{"compound": "FrAlS2O8", "space_group": "P-3, #147", "method": "r²SCAN", "Al 3p PDOS per atom integrated over occupied states": 0.8, "occupied Al 3p band centre relative to the VBM [eV]": -6.91, "S 3p PDOS per atom integrated over occupied states": 1.2, "occupied S 3p band centre relative to the VBM [eV]": -6.27, "O 2p PDOS per atom integrated over occupied states": 4.9, "occupied O 2p band centre relative to the VBM [eV]": -2.89}
{"compound": "Bi2FeY6", "space_group": "P-62m, #189", "method": "r2SCAN+rVV10", "principal EFG component Vzz at the Fe site [×10²¹ V/m²]": 3.25, "EFG asymmetry (Fe)": 0.57, "principal EFG component Vzz at the Bi site [×10²¹ V/m²]": -4.99, "EFG asymmetry (Bi)": 0.22, "absolute value of the nuclear quadrupole coupling constant of bismuth [MHz]": 50.9, "frequency of the uppermost Bi NQR line [MHz]": 8.44}
{"compound": "Bi2Yb", "space_group": "Cmcm, #63", "method": "r2SCAN+rVV10", "hyperbolic bandwidth [eV]": 0.00, "average interband ε₂ between 800 and 2500 nm": 48}
{"compound": "SnEu", "space_group": "Cmcm, #63", "method": "r²SCAN", "spontaneous magnetization [T]": 1.29, "spin polarization P at the Fermi energy [%]": 80}